DFT results

Task: estimate the r²SCAN result for GaRh6V (P4/mmm, tetragonal).
Answer: mean density of states in a window of roughly ±0.4 eV centred on EF 0.827 states/eV per atom

Q: What does WC give for bismuth on the tin site in SnAl5Ba5 (P-6m2, hexagonal) (substituted fraction x = 1/4)?
A: The mean density of states in a window of roughly ±0.4 eV centred on EF is 0.414 states/eV per atom.

Task: estimate the LDA result for IrMgGe (P4/nmm, tetragonal).
Answer: mean density of states in a window of roughly ±0.4 eV centred on EF 0.385 states/eV per atom

Task: estimate the HISS result for Sb substituting for Pd (10-fold site) in Pd3S (Cmcm) (2.08% Sb) (remark: doubtful: the average over energy may be far from the value at the Fermi level itself, and can even change the other way).
Answer: mean density of states in a window of roughly ±0.4 eV centred on EF 0.278 states/eV per atom

Task: estimate the HSE06 result for a neutral nickel antisite on the molybdenum site (next to 6 Mo, 4 Ni and 2 W) in ordered W1.5Mo1.5Ni (P4mm, tetragonal) (cell size N_atoms = 32).
Answer: mean density of states in a window of roughly ±0.4 eV centred on EF 0.640 states/eV per atom

Task: estimate the LDA result for VAu7Cu8 (C2/m) (far pair).
Answer: mean density of states in a window of roughly ±0.4 eV centred on EF 0.450 states/eV per atom, spin polarisation of the electronic states near the Fermi level 18.33 %, total spin magnetic moment of the cell 4.413 μ_B and highest spin magnetic moment among all atomic sites 1.979 μ_B

Q: What does WC give for iron on the nickel site in NiRu2Sc3 (P4/mmm, tetragonal) (substituted fraction x = 1/4)?
A: The mean density of states in a window of roughly ±0.4 eV centred on EF is 0.650 states/eV per atom, the spin polarisation of the electronic states near the Fermi level is -20.94 %, the total spin magnetic moment of the cell is 2.318 μ_B and the highest spin magnetic moment among all atomic sites is 2.404 μ_B.

Q: What does r²SCAN give for Al4CuRu4Nb (Amm2, orthorhombic)?
A: The mean density of states in a window of roughly ±0.4 eV centred on EF is 0.312 states/eV per atom.

Q: What does OFR2 give for RhFeTa4 (P4/mcc, tetragonal)?
A: The mean density of states in a window of roughly ±0.4 eV centred on EF is 0.946 states/eV per atom.

Q: What does SCAN+rVV10 give for InPd6Sb (P4/mmm, tetragonal)?
A: The mean density of states in a window of roughly ±0.4 eV centred on EF is 0.435 states/eV per atom.

Task: estimate the PBEsol result for the (010) surface of TiIr (Cmcm) (8.2 Å film) (remark: doubtful: the cells may differ in a second way, such as a distortion that only some of them made, so their differences needn't come from the stated change).
Answer: mean density of states in a window of roughly ±0.4 eV centred on EF 1.071 states/eV per atom

Q: What does r²SCAN give for Ni5Co2Fe5 (C2/m, monoclinic)?
A: The mean density of states in a window of roughly ±0.4 eV centred on EF is 0.647 states/eV per atom, the spin polarisation of the electronic states near the Fermi level is -59.38 % and the highest spin magnetic moment among all atomic sites is 3.044 μ_B.

Task: estimate the SOGGA result for phosphorus on the oxygen site in Zr6NO (P-31c, trigonal) (substituted fraction x = 1/4).
Answer: mean density of states in a window of roughly ±0.4 eV centred on EF 0.718 states/eV per atom

Task: estimate the LDA result for a neutral molybdenum vacancy (site 3 of 3) in RhMo5Nb6 (C2/m, monoclinic) (cell size N_atoms = 24).
Answer: mean density of states in a window of roughly ±0.4 eV centred on EF 0.706 states/eV per atom

Task: estimate the LDA result for a neutral copper antisite on the silver site in Al9CuAg2 (P-3, trigonal) (cell size N_atoms = 36).
Answer: mean density of states in a window of roughly ±0.4 eV centred on EF 0.355 states/eV per atom

Task: estimate the HSE06 result for a neutral molybdenum vacancy in NbMo2VSe8 (P-6m2, hexagonal) (cell size N_atoms = 36).
Answer: mean density of states in a window of roughly ±0.4 eV centred on EF 0.175 states/eV per atom, spin polarisation of the electronic states near the Fermi level 3.18 %, total spin magnetic moment of the cell 10.01 μ_B and highest spin magnetic moment among all atomic sites 1.418 μ_B

Q: What does r²SCAN give for antimony on the bismuth site in BiCuCa (P4/nmm, tetragonal) (substituted fraction x = 1/8)?
A: The mean density of states in a window of roughly ±0.4 eV centred on EF is 0.116 states/eV per atom.

Task: estimate the TM result for Sn2Zr6Ge (P-62m, hexagonal).
Answer: mean density of states in a window of roughly ±0.4 eV centred on EF 0.603 states/eV per atom

Task: estimate the r²SCAN+SOC result for titanium on the scandium site (next to 1 Co, 4 Rh, 6 Sc and 3 Zn) in ZnCoRh2Sc4 (R-3m, rhombohedral) (substituted fraction x = 1/16).
Answer: mean density of states in a window of roughly ±0.4 eV centred on EF 0.511 states/eV per atom

Task: estimate the MVS result for a neutral magnesium vacancy in Al3RhMg2 (P6_3/mmc, hexagonal) (cell size N_atoms = 36).
Answer: mean density of states in a window of roughly ±0.4 eV centred on EF 0.390 states/eV per atom

Task: estimate the r²SCAN result for Ba2SnPbRh2Ge4 (Amm2).
Answer: mean density of states in a window of roughly ±0.4 eV centred on EF 0.409 states/eV per atom, Voigt–Reuss–Hill shear modulus 35.93 GPa, E_VRH 93.37 GPa, ΔE_mix vs. I4mm BaSnRhGe2 and I4mm BaPbRhGe2 -0.917 meV/atom, isotropic Poisson ratio (VRH) 0.299 and longitudinal sound velocity vl (polycrystalline) 4.013 km s⁻¹

Task: estimate the LDA result for Al.
Answer: mean density of states in a window of roughly ±0.4 eV centred on EF 0.386 states/eV per atom

Task: estimate the r²SCAN+rVV10 result for cadmium on the indium site in In2ZnAg9 (P4/mmm, tetragonal) (substituted fraction x = 1/4).
Answer: mean density of states in a window of roughly ±0.4 eV centred on EF 0.281 states/eV per atom

Task: estimate the HSEsol result for a neutral titanium antisite on the ruthenium site (next to 6 Ru, 4 Sc and 4 Ti) in Ru3Ti2Sc (P4/mmm, tetragonal) (cell size N_atoms = 54).
Answer: mean density of states in a window of roughly ±0.4 eV centred on EF 0.303 states/eV per atom

Task: estimate the LDA+SOC result for Mg5Au6Ga (C2/m) (remark: doubtful).
Answer: mean density of states in a window of roughly ±0.4 eV centred on EF 0.316 states/eV per atom

Task: estimate the HSE03 result for InAg2 (P-62m, hexagonal) (remark: doubtful: the k-mesh, or the interpolation on it, may be too coarse).
Answer: mean density of states in a window of roughly ±0.4 eV centred on EF 0.247 states/eV per atom

Task: estimate the HSE06 result for Ru3Mo (Cmcm, orthorhombic).
Answer: mean density of states in a window of roughly ±0.4 eV centred on EF 0.786 states/eV per atom

Q: What does HSE06 give for a neutral zinc vacancy (site 2 of 4) in ordered Sr0.25Ca0.75Zn2 (Cm, monoclinic) (cell size N_atoms = 36)?
A: The mean density of states in a window of roughly ±0.4 eV centred on EF is 0.451 states/eV per atom.

Q: What does r²SCAN give for tantalum on the molybdenum site (site 2 of 2) in AlMo2C (R3m, rhombohedral) (substituted fraction x = 1/14)?
A: The mean density of states in a window of roughly ±0.4 eV centred on EF is 0.547 states/eV per atom.

Q: What does r²SCAN+SOC give for a neutral zirconium vacancy (next to 4 C and 2 N) in Nb5Zr3C4N4 (P1, triclinic) (cell size N_atoms = 32)?
A: The mean density of states in a window of roughly ±0.4 eV centred on EF is 0.330 states/eV per atom.

Task: estimate the LDA result for osmium on the ruthenium site in AgRuSc4 (P4/mmm, tetragonal) (substituted fraction x = 1/4).
Answer: mean density of states in a window of roughly ±0.4 eV centred on EF 1.250 states/eV per atom

Q: What does LDA give for Rh3W (C2/m, monoclinic)?
A: The mean density of states in a window of roughly ±0.4 eV centred on EF is 0.747 states/eV per atom.